alpha-Ga₄GeO₈ by DFT-HSE06 -> maximum directional lattice thermal conductivity κ_lat at T = 300 K with the HSE06 hybrid functional 22.15 W m-1 K-1
Na₂NiF₄ (Pbam) by DFT-r2SCAN -> shear modulus 31 GPa, elastic modulus (E) 81 GPa
Y₄RuGe₈ (P-1) by DFT-r2SCAN -> transport spin polarisation P_t (negative for minority spin) 0.00 %, ħω_p (minimum over directions) 1.74 eV, highest Drude plasma frequency along any direction 2.49 eV, ρλ product 36.0 10⁻¹⁶ Ω m², ρλ along the best axis 27.2 10⁻¹⁶ Ω m², ρ_0λ along the worst transport axis 47.0 10⁻¹⁶ Ω m²
Ba₁₂Hf₆Zr₅TiO₃₆ (P-3m1) by DFT-r2SCAN -> high-frequency dielectric constant 4.51, lowest optic-mode frequency ω_opt,min 40 1/cm, wavenumber of the highest vibrational mode at the Brillouin zone center with TO–LO splitting 815 1/cm
cesium stannate (Cs₂SnO₃) (Cmcm), temperature: 300 by DFT-r2SCAN -> largest eigenvalue of κ_lat (r2SCAN, phonon BTE, T = 300 K) 2.28 W m-1 K-1, direction-averaged phonon thermal conductivity of the isotopically pure crystal at 300 K from the Boltzmann transport equation with r2SCAN 1.24 W m-1 K-1, four-phonon (4ph) share of scattering among the phonons responsible for heat transport at 300 K from the Peierls–Boltzmann equation in r2SCAN 30.0 %, Λ_50 at 300 K (phonon BTE, r2SCAN) 2.2 nm, lattice thermal conductivity along the a axis at 300 K from the Boltzmann transport equation with r2SCAN 0.61 W m-1 K-1, lattice thermal conductivity along the b axis at 300 K (BTE, r2SCAN) 0.80 W m-1 K-1
La₆BiS₇ (R3), (10-10) face by DFT-r2SCAN -> surface energy 0.64 J/m²
gadolinium tungstate (Gd₂W₃O₁₂) (Pbcn) by DFT-r2SCAN -> theoretical density 4.73 g/cc, decomposition energy ΔE_d (compound minus competing phases) 32 meV atom⁻¹, cohesive energy 6.69 eV per atom; vs experimental value: Gd2W3O12 (C2/c): density = 7470 kg/m³
WBSe₃ (R-3m) by r2SCAN+rVV10 -> Λ_50 at 300 K (phonon BTE, r2SCAN) 168.8 nm, direction-averaged phonon thermal conductivity of the isotopically pure crystal at 300 K from the Boltzmann transport equation with r2SCAN 72.11 W m-1 K-1, four-phonon (4ph) share of scattering among the phonons responsible for heat transport at 300 K from the Peierls–Boltzmann equation in r2SCAN 2.8 %
Nb₃Sb₂Te₅ (I-43m) by DFT-r2SCAN -> theoretical density 7.96 g/cc, decomposition energy ΔE_d (compound minus competing phases) 6 meV atom⁻¹, cohesive energy 4.04 eV per atom
Dy₃NiAl₃Ge₂ (P-62m) by r2SCAN+rVV10 (remark: 4f moments left out) -> magnetic moment 0.00 μ_B/atom
Sb2As2Te5S (R3m) by rev-vdW-DF2 -> formation energy per atom -0.08 eV per atom
ordered MgSe₀.₅S₀.₅ (R-3m) by DFT-HSE06 -> phonon thermal conductivity in the direction of highest conductivity at 300 K from HSE06 Boltzmann transport calculations 5.06 W m-1 K-1